Compound  Space group  Functional  Bulk modulus [GPa]
SrCdSbF  #129  PET-MAD-S 1.6 (machine-learned potential)  48